Calculated properties

compound & space group & system & functional & remark & result \\
\hline
2H-MoS2 & P6_3/mmc & vacant Mo site, total magnetic moment 1 μB for q = -1 and 0 μB for q = -2 & DD-r2SCAN & the spin is unsure; a lower electronic state was found; an unsure charge correction; such values missed their lab check & relaxation energy (charge -1, from the geometry of charge -2) 0.09 eV; Huang Rhys factor (charge -1, from the geometry of charge -2) 5.0; effective phonon energy (charge -1, along the -1/-2 configuration coordinate) 19 meV; relaxation energy (charge -2, from the geometry of charge -1) 0.11 eV; Huang Rhys factor (charge -2, from the geometry of charge -1) 5.2; effective phonon energy (charge -2, along the -1/-2 configuration coordinate) 21 meV \\
β-Si3N4 & P6_3/m & Zn atom occupying a Si lattice site, total magnetic moment 1 μB for q = +1 and 2 μB for q = 0 & HSE06 & the spin is unsure; a lower electronic state was found; such values missed their lab check & relaxation energy (charge 0, from the geometry of charge +1) 3.98 eV \\
sapphire (Al2O3) & - & Pd atom occupying an Al lattice site, total magnetic moment 2 μB for q = -1 and 1 μB for q = -2 & HISS & such values missed their lab check & relaxation energy (charge -1, from the geometry of charge -2) 1.61 eV; Huang Rhys factor (charge -1, from the geometry of charge -2) 35; effective phonon energy (charge -1, along the -1/-2 configuration coordinate) 39 meV; relaxation energy (charge -2, from the geometry of charge -1) 1.60 eV; Huang Rhys factor (charge -2, from the geometry of charge -1) 38; effective phonon energy (charge -2, along the -1/-2 configuration coordinate) 35 meV \\
InGaZnO4 & P2/m & Li on Zn's site next to a vacancy of O, with its cations ordered, on the O site with 3 In + 1 Zn neighbours at a mean 2.12 Å, net spin 0 μB at charge +1 and 1 μB at charge 0, in a metastable form at charge +1 & r²SCAN & one charge is never the lowest (negative U); one charge would lose its carrier to a band; from an extrapolated curve; such values missed their lab check & relaxation energy (charge 0, from the geometry of charge +1) 0.75 eV; Huang Rhys factor (charge 0, from the geometry of charge +1) 30 \\
4H-SiC & P6_3mc & S atom occupying a C lattice site, hexagonal C site, spin moment 1 μB in charge state +1 and 0 μB in charge state 0 & DD-r2SCAN & such values missed their lab check & relaxation energy (charge +1, from the geometry of charge 0) 0.61 eV; Huang Rhys factor (charge +1, from the geometry of charge 0) 11; effective phonon energy (charge +1, along the +1/0 configuration coordinate) 53 meV; relaxation energy (charge 0, from the geometry of charge +1) 0.41 eV; Huang Rhys factor (charge 0, from the geometry of charge +1) 6.6; effective phonon energy (charge 0, along the +1/0 configuration coordinate) 54 meV \\
monoclinic ZrO2 & - & Ge atom occupying a Zr lattice site, total magnetic moment 0 μB for q = 0 and 1 μB for q = -1 & HISS & one charge is never the lowest (negative U); from an extrapolated curve; such values missed their lab check & relaxation energy (charge -1, from the geometry of charge 0) 2.07 eV; Huang Rhys factor (charge -1, from the geometry of charge 0) 63 \\
monoclinic HfO2 & P2_1/c & B interstitial, total magnetic moment 0 μB for q = -1 and 1 μB for q = -2 & HSE06 & one charge is never the lowest (negative U); such values missed their lab check & relaxation energy (charge -1, from the geometry of charge -2) 1.49 eV; Huang Rhys factor (charge -1, from the geometry of charge -2) 45; effective phonon energy (charge -1, along the -1/-2 configuration coordinate) 29 meV; effective phonon energy (charge -2, along the -1/-2 configuration coordinate) 33 meV \\
rutile GeO2 & - & Ti atom occupying a Ge lattice site, total magnetic moment 0 μB for q = 0 and 1 μB for q = -1 & HISS & such values missed their lab check & relaxation energy (charge 0, from the geometry of charge -1) 0.96 eV; Huang Rhys factor (charge 0, from the geometry of charge -1) 12; effective phonon energy (charge 0, along the 0/-1 configuration coordinate) 74 meV; relaxation energy (charge -1, from the geometry of charge 0) 0.95 eV; Huang Rhys factor (charge -1, from the geometry of charge 0) 12; effective phonon energy (charge -1, along the 0/-1 configuration coordinate) 72 meV \\
wurtzite GaN & P63mc & Ge on N's site, net spin 1 μB at charge 0 and 0 μB at charge -1 & HISS & such values missed their lab check & relaxation energy (charge 0, from the geometry of charge -1) 0.58 eV; Huang Rhys factor (charge 0, from the geometry of charge -1) 13; effective phonon energy (charge 0, along the 0/-1 configuration coordinate) 39 meV; relaxation energy (charge -1, from the geometry of charge 0) 0.63 eV; Huang Rhys factor (charge -1, from the geometry of charge 0) 13; effective phonon energy (charge -1, along the 0/-1 configuration coordinate) 42 meV \\
2H-AlN & - & Ge atom occupying a N lattice site, total magnetic moment 2 μB for q = +3 and 3 μB for q = +2 & HISS & one charge is never the lowest (negative U); a lower electronic state was found; such values missed their lab check & relaxation energy (charge +3, from the geometry of charge +2) 1.21 eV; relaxation energy (charge +2, from the geometry of charge +3) 2.85 eV \\
diamond cubic Si & - & substitutional Be impurity, total magnetic moment 1 μB for q = -1 and 0 μB for q = -2 & HSE06 & from an extrapolated curve; such values missed their lab check & relaxation energy (charge -1, from the geometry of charge -2) 0.12 eV; Huang Rhys factor (charge -1, from the geometry of charge -2) 4.3 \\
ordered Hf0.5Zr0.5O2 & Pc & Y atom occupying a Hf lattice site, total magnetic moment 1 μB for q = 0 and 0 μB for q = -1 & r²SCAN & the same atoms are lower as another defect; from an extrapolated curve; such values missed their lab check & relaxation energy (charge 0, from the geometry of charge -1) 0.79 eV; Huang Rhys factor (charge 0, from the geometry of charge -1) 27 \\
HfSiO4 & I4_1/amd & P atom occupying a Si lattice site, total magnetic moment 0 μB for q = -1 and 1 μB for q = -2 & HSE06 & it has rearranged away from the named sites; one charge is never the lowest (negative U); such values missed their lab check & relaxation energy (charge -1, from the geometry of charge -2) 2.46 eV; Huang Rhys factor (charge -1, from the geometry of charge -2) 57; effective phonon energy (charge -1, along the -1/-2 configuration coordinate) 40 meV; effective phonon energy (charge -2, along the -1/-2 configuration coordinate) 39 meV; emission width at 0 K (hole capture at charge -2) 0.65 eV \\
zinc-blende Si0.5Ge0.5 & - & Fe interstitial, ordered-alloy cell, N↑ − N↓ equivalent to 3 μB with defect charge +1 and 2 μB with defect charge 0 & HSE06 & such values missed their lab check & relaxation energy (charge +1, from the geometry of charge 0) 0.12 eV; Huang Rhys factor (charge +1, from the geometry of charge 0) 6.1; effective phonon energy (charge +1, along the +1/0 configuration coordinate) 20 meV; relaxation energy (charge 0, from the geometry of charge +1) 0.12 eV; Huang Rhys factor (charge 0, from the geometry of charge +1) 5.8; effective phonon energy (charge 0, along the +1/0 configuration coordinate) 21 meV \\
alpha-quartz SiO2 & P3221 & interstitial Ir, net spin 1 μB at charge +2 and 2 μB at charge +1, in a metastable form at charge +1 & DD-r2SCAN & a lower electronic state was found; such values missed their lab check & relaxation energy (charge +2, from the geometry of charge +1) 1.56 eV; Huang Rhys factor (charge +2, from the geometry of charge +1) 51; effective phonon energy (charge +2, along the +2/+1 configuration coordinate) 25 meV; relaxation energy (charge +1, from the geometry of charge +2) 2.08 eV; Huang Rhys factor (charge +1, from the geometry of charge +2) 98; effective phonon energy (charge +1, along the +2/+1 configuration coordinate) 18 meV \\
β-Ga2O3 & C2/m & Mn atom occupying a Ga lattice site, 6-fold O-coordinated Ga site, mean distance 2.00 Å, total magnetic moment 4 μB for q = 0 and 5 μB for q = -1 & DD-r2SCAN & such values missed their lab check & relaxation energy (charge 0, from the geometry of charge -1) 1.46 eV; Huang Rhys factor (charge 0, from the geometry of charge -1) 28; effective phonon energy (charge 0, along the 0/-1 configuration coordinate) 49 meV; relaxation energy (charge -1, from the geometry of charge 0) 1.53 eV; Huang Rhys factor (charge -1, from the geometry of charge 0) 33; effective phonon energy (charge -1, along the 0/-1 configuration coordinate) 43 meV \\
C & Fd-3m & substitutional Hg impurity, total magnetic moment 2 μB for q = 0 and 1 μB for q = -1 & HISS & the spin is unsure; such values missed their lab check & relaxation energy (charge 0, from the geometry of charge -1) 0.15 eV; Huang Rhys factor (charge 0, from the geometry of charge -1) 4.6; effective phonon energy (charge 0, along the 0/-1 configuration coordinate) 33 meV; relaxation energy (charge -1, from the geometry of charge 0) 0.15 eV; Huang Rhys factor (charge -1, from the geometry of charge 0) 4.4; effective phonon energy (charge -1, along the 0/-1 configuration coordinate) 35 meV \\
zinc-blende InP & - & vacant P site, total magnetic moment 0 μB for q = +1 and 1 μB for q = 0 & DD-r2SCAN & one charge is never the lowest (negative U); such values missed their lab check & relaxation energy (charge +1, from the geometry of charge 0) 0.35 eV; Huang Rhys factor (charge +1, from the geometry of charge 0) 40; effective phonon energy (charge +1, along the +1/0 configuration coordinate) 8 meV; relaxation energy (charge 0, from the geometry of charge +1) 0.48 eV; Huang Rhys factor (charge 0, from the geometry of charge +1) 48; effective phonon energy (charge 0, along the +1/0 configuration coordinate) 10 meV \\